{"formula": "NiAuIn2", "case": "(11-20) film, about 8 Å thick, with Ag for the outermost In", "xc": "PBEsol", "calculated band gap E_g [eV]": 0.0}
{"formula": "TiNbSi4", "sg": "C2/m", "case": "(110) surface, 10.2 Å film", "xc": "rVV10", "remark": "doubtful: it includes the strain energy of another functional's geometry", "E_surf [J/m2]": 1.8}
{"formula": "Ca3LaZn8 intermetallic", "sg": "P3, #143", "case": "neutral vacant Ca site (Va_Ca) (next to 3 Ca, 1 La and 12 Zn), periodic cell with 36 atoms", "xc": "HSE12s", "near-Fermi-level density of states (DOS, window half-width ≈ 0.4 eV) [states/eV per atom]": 0.407}
{"formula": "vanadium tungsten silicide V2WSi2", "sg": "P4/mbm, #127", "xc": "N12", "near-Fermi-level density of states (DOS, window half-width ≈ 0.2 eV) [states/eV per atom]": 0.830}
{"formula": "HfSn2S3Se3", "sg": "R3, #146", "case": "neutral O in an interstitial position (O_i), periodic cell with 36 atoms", "xc": "HSE06+D3(BJ)", "calculated largest energy gap near the Fermi level [eV]": 1.129, "calculated energy gap between occupied and unoccupied states [eV]": 1.129}
{"formula": "yttrium iron silicide YFe4Si2", "sg": "P4_2/mnm, #136", "xc": "PBEsol+DMFT", "maximum dynamically screened moment of a d shell in the paramagnetic state [μ_B]": 0.689, "largest instantaneous d-shell magnetic moment [μ_B]": 1.886, "quasiparticle mass renormalization": 1.926}
{"formula": "Y6GaSn2 intermetallic", "sg": "P-62m, #189", "case": "(10-10) facet, 21.3 Å slab", "xc": "optB88-vdW", "remark": "doubtful: it includes the strain energy of another functional's geometry", "E_surf [J/m2]": 1.2}
{"formula": "lanthanum manganese nitride La3Mn2N5", "sg": "Immm, #71", "case": "(100) facet, 5.4 Å slab", "xc": "LDA", "remark": "not the ground state", "net spin moment [μB per atom]": 0.4}
{"formula": "cesium manganese oxide Cs3MnO3", "sg": "P1, #1", "case": "neutral vacant Cs site (Va_Cs) (5-fold site), periodic cell with 28 atoms", "xc": "LDA", "net μ_spin per cell [μ_B]": 1, "maximum site-projected spin moment [μ_B]": 3.612}
{"formula": "BeZn2Se2Te", "sg": "P3m1", "case": "neutral Zn-on-Te antisite, 24-atom cell, from the pure elements", "xc": "r2SCAN", "formation energy [eV]": 4.5}
{"formula": "tin zinc oxide Sn2ZnO3", "sg": "Pmn2_1, #31", "case": "two-dimensional crystal, thickness of 2 layers", "xc": "rVV10", "cleavage energy E_cl [J/m2]": 0.4}
{"formula": "ZrIrSn intermetallic", "sg": "P-62c, #190", "case": "Ga atom occupying a Sn lattice site (Ga_Sn), 1-in-12 replacement", "xc": "r2SCAN", "unit-cell edge length a [Å]": 7.336, "lattice parameter c [Å]": 7.345, "⟨d_NN⟩ (dopant site, 4-fold coordination) [Å]": 2.631, "change in average atomic volume [%]": -0.874}
{"formula": "V2SnPtS7Te", "sg": "Cm, #8", "xc": "PBEsol+DMFT", "maximum dynamically screened moment of a d shell in the paramagnetic state [μ_B]": 1.103, "largest instantaneous d-shell magnetic moment [μ_B]": 2.038, "quasiparticle mass renormalization": 2.103}
{"formula": "chalcopyrite ZnSiAs2", "sg": "I-42d", "case": "In substituting for Si, 1 in 8", "xc": "TM", "remark": "doubtful: it includes the strain energy of another functional's geometry", "substitution energy E_sub [eV]": 0.7}
{"formula": "MgZn3S2Te2", "sg": "Pm, #6", "xc": "RS-DDH", "calculated band gap E_g [eV]": 1.7}
{"formula": "titanium copper oxide TiCu3O4", "sg": "Cm, #8", "xc": "PBEsol", "near-Fermi-level density of states (DOS, window half-width ≈ 0.2 eV) [states/eV per atom]": 0.511}
{"formula": "La3Ga4 intermetallic", "sg": "Immm, #71", "xc": "PBEsol", "bulk modulus B [GPa]": 57}
{"formula": "actinium gallium fluoride AcGaF6", "sg": "R-3m, #166", "xc": "GAM", "remark": "doubtful: it includes the strain energy of another functional's geometry", "ΔH_f [eV/atom]": -3.5}
{"formula": "MgAuSe2O6", "sg": "P-1", "case": "neutral O interstitial, 30-atom cell, from the pure elements", "xc": "HSE06", "remark": "doubtful: it includes the strain energy of another functional's geometry", "formation energy [eV]": -0.8}
{"formula": "RuTlOCl4", "case": "neutral vacant Ru site (Va_Ru) in a sheet, 28-atom supercell, elemental reference states", "xc": "r2SCAN", "formation energy [eV]": 5.6}
{"formula": "zirconium niobium carbide Zr4NbC5", "sg": "I4/mmm, #139", "xc": "HSE06", "bulk modulus B [GPa]": 255}
{"formula": "Mg6AgAl intermetallic", "sg": "I4/mmm, #139", "case": "(100) facet, 4.5 Å slab", "xc": "MACE-MPA-0 (machine-learned potential)", "E_surf [J/m2]": 0.7}
{"formula": "Ag4Al3 intermetallic", "sg": "C2/m, #12", "case": "(100) facet, 11.0 Å slab", "xc": "PBEsol", "remark": "doubtful", "near-Fermi-level density of states (DOS, window half-width ≈ 0.2 eV) [states/eV per atom]": 0.376}
{"formula": "MgCd2Se3", "sg": "P-3m1", "case": "(10-10) surface, 3.4 Å film", "xc": "HSE06", "calculated lowest direct bandgap [eV]": 1.725}
{"formula": "MgCd3Se2Te2", "sg": "Amm2, #38", "case": "Cl atom occupying a Se lattice site (Cl_Se), 1-in-8 replacement", "xc": "HSE06", "calculated largest energy gap near the Fermi level [eV]": 1.534, "calculated energy gap between occupied and unoccupied states [eV]": 0.000}
{"formula": "barium vanadium nickel phosphide BaVNiP2", "sg": "I-4m2, #119", "xc": "PBEsol", "remark": "without LO-TO splitting", "maximum zone-center phonon frequency (no LO-TO splitting) [cm⁻¹]": 419}
{"formula": "zirconium palladium silicide ZrPd2Si2", "sg": "Cmc2_1, #36", "xc": "r2SCAN", "cell volume per atom [A^3/atom]": 16}
{"formula": "Li5ReO6", "sg": "C2/m", "xc": "r2SCAN", "calculated largest energy gap near the Fermi level [eV]": 2.639, "calculated energy gap between occupied and unoccupied states [eV]": 2.639}
{"formula": "Ni2PO5", "sg": "Fddd, #70", "case": "As atom occupying a P lattice site (As_P), 1-in-4 replacement", "xc": "vdW-DF-cx", "remark": "doubtful: it includes the strain energy of another functional's geometry", "substitution energy E_sub [eV]": 4.4}
{"formula": "sodium cadmium arsenide Na4CdAs2", "sg": "R-3m, #166", "case": "neutral vacant Na site (Va_Na) (10-fold site), 28-atom supercell, elemental reference states", "xc": "PET-OMat-S (machine-learned potential)", "formation energy [eV]": 1.5}
{"formula": "HfCoSi", "sg": "Pnma", "case": "neutral Si-on-Hf antisite, 24-atom cell, from the pure elements", "xc": "r2SCAN-L", "remark": "doubtful: it includes the strain energy of another functional's geometry", "formation energy [eV]": 3.4}
{"formula": "(010)-oriented Cu2ZnSiS3Te surface", "sg": "Cm, #8", "case": "7.5 Å slab", "xc": "LDA", "calculated band gap E_g [eV]": 1.8}